| compound | space group | system | functional | result |
|---|---|---|---|---|
| AgCuHgS4Sn | I-4, no. 82 | (001)-oriented surface, terminated by half a plane of AgCu, with 2 S beneath | r2SCAN meta-GGA | mean E_surf 0.44 J/m²; mean tensile surface stress averaged over in-plane directions -0.2 N/m |
| C3Ti3V | Cmcm, no. 63 | (110)-oriented surface, TiC-terminated, with TiC beneath and, on the other side, V-terminated, with TiC2 beneath | r2SCAN meta-GGA | mean E_surf 2.77 J/m²; mean tensile surface stress averaged over in-plane directions 1.0 N/m |
| ThRhSn | P-62m | (10-10) surface, ending in Sn over Rh and, on the other side, ending in ThRhSn over Sn | r2SCAN meta-GGA | mean E_surf 1.31 J/m²; mean tensile surface stress averaged over in-plane directions 1.5 N/m |
| ordered MgTe0.75Se0.25 | P-4m2, no. 115 | (001)-oriented surface, terminated by half a plane of Mg, with Te, Mg and Se beneath and, on the other side, terminated by half a plane of Mg, with Te, Mg, Te, Mg and Se beneath | r2SCAN+rVV10 | mean E_surf 0.69 J/m²; ESS − EV (filled surface states) 0.86 eV; mean tensile surface stress averaged over in-plane directions -0.5 N/m |